HSE06 gives ZnGa2Po4 (P-42m) a calculated smallest direct gap of 0.50 eV and a calculated band gap in the presence of spin-orbit coupling of 0.00 eV.
r2SCAN+U predicts that FeO₁₂P₄ (P2₁) has a cell volume per atom of 14.5 Å³/atom.
HSE06 gives Cl₆CsK₃Tl₂ (C2/m) a calculated bandgap of 5.06 eV.
r2SCAN gives La6Si2N (P21/c) a ΔH_f of -0.74 eV atom⁻¹.
r2SCAN gives AgCu₂Zn (Cmcm) an electric field gradient V_zz at Zn of 0.60 ×10²¹ V/m², a zinc electric field gradient (EFG) asymmetry parameter of 0.71, an abs(C_Q) for Zn of 1.78 MHz and a highest nuclear quadrupole resonance frequency of zinc of 0.494 MHz.
r2SCAN predicts that Ba₄InZn₃ (I4/mmm) has a colour parameter L* of 83, a colour parameter a* of 0.00, a colour coordinate b* of -3 and a CIE 1976 a,b chroma of 3.
r2SCAN predicts that GeMg₂Rh₄Zr (P4/mmm) has a Zr 4d orbital occupancy per atom of 3.0, an occupied Zr 4d band centre relative to E_F of -3.36 eV, a Rh 4d orbital occupancy per atom of 8.6, an occupied Rh 4d band centre relative to E_F of -3.02 eV, a Ge 4s orbital occupancy per atom of 1.4 and an occupied Ge 4s band centre relative to E_F of -10.04 eV.
r2SCAN+U predicts that Mn₃NdO₁₂V₄ (R3̄) has a mean Bader effective charge Q_B of Nd of 2.19 e, a mean Bader effective charge Q_B of Mn of 1.73 e, a mean Bader effective charge Q_B of V of 2.00 e and a mean Bader effective charge Q_B of O of -1.28 e.
r2SCAN shifted to the HSE06 gap gives BS₆Y₃ (Cmc2₁) a static refractive index n(0) of 2.43, an optical dielectric constant of 5.90, a n at 589 nm of 2.56, a double refraction at long wavelengths of 0.056, a double refraction for 589 nm light of 0.071 and an Abbe's number of 14.
r2SCAN predicts that CrIrPt₂ (P4/mmm) has a mean Bader effective charge Q_B of Cr of 1.18 e, a mean Bader effective charge Q_B of Ir of -0.30 e and a mean Bader effective charge Q_B of Pt of -0.44 e.
r2SCAN predicts that Ti2PdAu6 (C2/m) has a DOS(E_F) (with SOC) of 0.55 per eV per atom.
r2SCAN gives LaP₅Y₄ (Immm) a reflectance (λ = 450 nm) of 34 %, a reflectance (λ = 550 nm) of 33 %, a reflectance (λ = 633 nm) of 36 % and a reflectance (λ = 650 nm) of 36 %.
r2SCAN+rVV10 predicts that CoTaTe₄ (Pmn2₁) has a shortest Co–Te bond length of 2.54 Å and a shortest Ta–Te bond length of 2.63 Å.
r2SCAN gives Cu2AgAu2Al2 (C2/m) a calculated bandgap of 0.00 eV.
r2SCAN+U gives FeLiO₄Si (Pc) an energy separation to the next valence band of the same spin of 0.00 eV.
r2SCAN predicts that BaInF5 (C2/c) has a hole effective mass perpendicular to the bc plane of 0.82 m₀, a c-axis hole mass m_h,c of 8.7 m₀ and a hole effective mass along the b axis of 19 m₀.
r2SCAN predicts that NiRhSnTi (F4̄3m) has a ΔH_f of -0.55 eV atom⁻¹.
r2SCAN gives Cu₅Mg₆Pt (Cmmm) a shortest Mg–Cu bond length of 2.70 Å and a shortest Mg–Pt bond length of 2.70 Å.
r2SCAN predicts that Cr₂La₂NSi₂ (C2/m) has a Si 3p orbital occupancy per atom of 3.0, an occupied Si 3p band centre relative to E_F of -2.50 eV, a N 2p orbital occupancy per atom of 4.0 and an occupied N 2p band centre relative to E_F of -3.72 eV.
r2SCAN predicts that MoPt₄V (Pmmm) has a ΔH_f of -0.50 eV atom⁻¹.
r2SCAN+rVV10 predicts that Pb2Bi2Se5 (P-3m1) has a 11 component of the elastic stiffness tensor in Voigt notation of 85.7 GPa, a 12 component of the elastic stiffness tensor in Voigt notation of 24.7 GPa, a 13 component of the elastic stiffness tensor in Voigt notation of 25.7 GPa, a 33 component of the elastic stiffness tensor in Voigt notation of 46.4 GPa, a 44 component of the elastic stiffness tensor in Voigt notation of 26.6 GPa and a 14 component of the elastic stiffness tensor in Voigt notation of -13.2 GPa.
r2SCAN+U predicts that O₆PuU₂ (Immm) has a density of states effective mass for electrons of 2.0 m₀, an effective conduction band density of states (300 K) of 6.9e+19 cm⁻³, a separation between the lowest conduction band and the next one of the same spin of 0.12 eV, an opposite-spin CB edge relative to the overall CB minimum of 1.15 eV, an effective mass (holes) of 5.1 m₀ and a hole DOS mass m_dh of 6.3 m₀.
r2SCAN gives CoSc₆Te₂ (P6̄2m) a calculated band gap in the presence of spin-orbit coupling of 0.00 eV.
HSE06 gives Ge₄La₂Pd₃Zr (P4̄m2) a calculated bandgap of 0.00 eV.